Calculated properties

Compound & Space group & Case & Theory & Remark & Result \\
\hline
LaY2In & P4/mmm, No. 123 & - & rev-vdW-DF2 & - & formation enthalpy -0.3 eV per atom \\
β-barium hexafluorozirconate & - & (001) plane strained biaxially by +3% & DFT (PBEsol) & - & lowest Γ-point phonon frequency excluding acoustic modes (imaginary reported as negative) 36.09 cm-1 \\
NaLa2C3O9F & P-6m2 & - & EV93 & doubtful & electron effective mass 6.03 m0 \\
In3AlP4 & R3m, No. 160 & - & PET-OMAD-S (machine-learned potential) & - & cell volume per atom 24 Å³/atom \\
TiAuIn2 & P4/mmm, No. 123 & -3.6% strain applied along the [001] axis & DFT (r2SCAN) & - & density of states within about 0.2 eV of the Fermi energy 0.515 states/eV per atom; average Fermi velocity 4.436 10⁵ m/s; strain energy 7.619 meV per atom; axial stress under uniaxial loading (tensile positive) -3.342 GPa \\
Hf2TiSe3Te3 & P3m1 & - & HSE06+D3(BJ) & - & cell volume per atom 25 Å³/atom \\
BaAs & P-62m, No. 189 & - & DFT (PBEsol) & - & elastic stiffness constant C33 53.93 GPa; elastic stiffness constant C44 22.68 GPa; Poisson's ratio (Hill) 0.303; longitudinal wave velocity of the polycrystalline aggregate 3.443 km s⁻¹; transverse acoustic velocity v_T in polycrystalline form 1.829 km s⁻¹; Debye characteristic temperature from elastic data 186.4 K \\
Li2TiI6 & R-3 & - & r2SCAN+D3(BJ) & - & cell volume per atom 32 Å³/atom \\
CdZn3Hg2S5Se & Cm, No. 8 & (001) in-plane biaxial strain of +3.6%, no out-of-plane cell relaxation & DFT (PBEsol) & - & lowest Γ-point phonon frequency excluding acoustic modes (imaginary reported as negative) 22.02 cm-1 \\
Y2ZrIn2 & Immm, No. 71 & - & LDA (VWN) & - & calculated band-gap energy 0.0 eV \\
TiRuAl & Cmcm, No. 63 & - & MACE-MPA-0 (machine-learned potential) & - & lowest Γ-point phonon frequency excluding acoustic modes (imaginary reported as negative) 100.8 cm-1 \\
Pd7Au & Fm-3m, No. 225 & - & hybrid DFT (HSE06) & - & formation enthalpy 0.0 eV per atom \\
As2CuO4 & P4/ncc, No. 130 & - & DFT (PBEsol) & not the ground state & calculated band-gap energy 0.0 eV \\
CaYIr3Rh & R3m, No. 160 & - & DFT (LDA) & doubtful: it includes the strain energy of another functional's geometry & formation enthalpy -0.6 eV per atom \\
RbKI2O6 & Pm, No. 6 & - & DFT (PBEsol) & - & lowest Γ-point phonon frequency excluding acoustic modes (imaginary reported as negative) -37.88 cm-1; one-third of the trace of the high-frequency dielectric tensor 4.021; long-wavelength refractive index n_∞ averaged over polarisation directions 2.005 \\
PtAl5 & I4/mcm, No. 140 & - & DFT (r2SCAN) & - & calculated density 5.436 g/cm3; average nearest-neighbor distance ⟨d_NN⟩ 2.601 Å; unit cell dimension a 6.367 Å; unit cell dimension c 9.948 Å; average distance from the Pt site to its 10 nearest neighbors 2.623 Å \\
CaSnSb2O8 & Cmmm, No. 65 & - & hybrid DFT (HSE06) & - & calculated band-gap energy 2.6 eV \\
In3GaTe2SeS & Cm, No. 8 & - & rVV10 & doubtful: the gap is so narrow that the bands may be crossed or inverted & calculated band-gap energy 0.0 eV \\
PtAg3 & Pm-3m & +1% uniaxial strain along [001] & HISS & without LO-TO splitting & ω_max(Γ) 175 cm-1 \\
Cu2MgTiS2Se2 & Fmm2, No. 42 & - & DFT (r2SCAN) & - & cell volume per atom 21 Å³/atom \\
ScCuSi & Cmcm & - & BEEF-vdW & - & density of states within about 0.4 eV of the Fermi energy 0.470 states/eV per atom \\
InGa3Te3Se & P3m1, No. 156 & (0001) plane strained biaxially by +1.5% & PET-OMat-S+D3(BJ) (machine-learned potential) & - & lowest Γ-point phonon frequency excluding acoustic modes (imaginary reported as negative) 19.34 cm-1 \\
TiGaO3 & R-3, No. 148 & - & DFT (r2SCAN) & - & cell volume per atom 10 Å³/atom \\
ZnSnSe & P3m1, No. 156 & fixed HgSnSe cell & DFT (r2SCAN) & doubtful & average nearest-neighbor distance ⟨d_NN⟩ 2.994 Å \\